First-principles data

r2SCAN ΔSCF predicts that a complex of oxygen-site carbon and hafnium-site gallium in ordered Hf0.5Zr0.5O2 (Pc, #7) (polar orthorhombic phase, Hf and Zr in alternate (001) planes, charge -3, on the O site with 2 Hf at 2.12 to 2.24 Å and 2 Zr at 2.15 to 2.26 Å, atom: Zr with 6 O at 2.11 to 2.30 Å and 1 C at 2.15 Å, 2.2 Å from the defect) (remark: such values missed their lab check, which had only other elements) has a core-level Zr 3d binding-energy shift (relative to the perfect crystal) of -1.73 eV, an initial-state part of the Zr 3d shift (relative to the perfect crystal) of -1.33 eV and a final-state (screening) part of the Zr 3d shift (relative to the perfect crystal) of -0.40 eV.